DFT-r2SCAN run on copper at the coincidence-lattice interface between Mo(110) and the N-terminated (000-1) face of wurtzite-structure AlN, on the most loosely packed Mo site, 0.84 nm²/solute, 6:5 matched surface cells, rotated 19.5°, AlN strained by 1.4%/-0.6% (remark: not checked against measurements; an idealized interface, with no sites tried inside the AlN) finished: segregation energy from substitutional solution in bulk molybdenum (negative when the solute is bound) = -0.06 eV
optB88-vdW//rev-vdW-DF2 run on CH3OH/Rh(211) with 1.7 EtCp nm⁻² preadsorbed, 1.78 nm² of surface per periodic cell (remark: the same calculation in rev-vdW-DF2 missed its lab check on clean surfaces; the clean surface's cell may differ in width) finished: ΔE_ads relative to the clean surface (positive = weaker adsorption) = 0.04 eV
DFT-r2SCAN run on PtAl2 (Fm-3m), off-center O on Pt's site (remark: not checked against measurements; a lower pair with a displaced host atom isn't counted) finished: formation energy relative to the most stable O site in the extreme Pt-rich limit, where a native defect has zero formation energy = 0.49 eV
LAK on r2SCAN geometries run on amorphous In-Ga-Zn oxide (In:Ga:Zn = 1:3:6), O atom (bonded to 1 In, 2 Ga and 1 Zn; 3.72 Å from the defect) at interstitial H (charge -1; as a hydroxyl; nearest metals Zn at 2.5 Å, Ga at 2.5 Å, Zn at 2.5 Å, Ga at 2.7 Å and Zn at 3.0 Å) (remark: such values missed their lab check; a learned potential made the glass; metals trap two of the electrons, and in HSE06 such forms are almost never as stable as charge +1; includes a lasting rearrangement of the glass; the sign means little, as η is near 1) finished: ¹⁷O quadrupole coupling constant (C_Q) = 3.34 MHz
rev-vdW-DF2 run on NiI2 on Al-terminated Ni2Al3(10-11) finished: minimum adsorbate–surface Ni–Al distance = 2.37 angstrom, minimum adsorbate–surface I–Al distance = 2.73 angstrom, largest Ni-I bond length inside the adsorbate = 2.62 angstrom
r2SCAN ΔSCF on r2SCAN+rVV10 geometries run on clean (0001) surface of β-Si3N4, C atom (bonded to 3 H and N; C-N 1.47 Å; one of 9 alike) of intact adsorbed Ta(NMe2)5, θ = 0.67 nm⁻² (remark: not checked against measurements; the surface is metastable, as it has a lower form; at best metastable, as a reacted form is lower) finished: C 1s core-level shift vs. C bonded to 3 H and N in gas-phase Ta(NMe2)5 = 0.94 eV, initial-state part of the C 1s shift (relative to C bonded to 3 H and N in gaseous Ta(NMe2)5) = 1.88 eV, final-state (screening) part of the C 1s shift (relative to C bonded to 3 H and N in gaseous Ta(NMe2)5) = -0.94 eV
binary-encounter-Bethe (BEB) theory on G0W0 levels//ωB97X-D3(BJ) run on gaseous Ir(O)H2, name: dihydridooxoiridium (remark: not checked against measurements) finished: total electron-impact ionization cross section Q_ion(70 eV) = 8.56 Å², total electron-impact ionization cross section Q_ion(100 eV) = 8.46 Å², total electron-impact ionization cross section Q_ion(200 eV) = 6.94 Å², total electron-impact ionization cross section Q_ion(500 eV) = 4.21 Å², total electron-impact ionization cross section Q_ion(1000 eV) = 2.58 Å²
RPBE + harmonic transition-state theory on rescaled rev-vdW-DF2 geometries and vibrations run on inward diffusion of F at the Si-terminated TaSi2(10-12) surface, the most weakly bound atom of an adsorbed layer of 4.9 F atoms/nm² (5 per cell), with the others left on the surface, from its most stable site on the surface to that up to 2.15 Å deep (remark: not checked against measurements) finished: common logarithm of the first-order rate constant (s⁻¹) at 200 °C = -29.7, common logarithm of the first-order rate constant (s⁻¹) at 300 °C = -22.4, common logarithm of the first-order rate constant (s⁻¹) at 400 °C = -17.3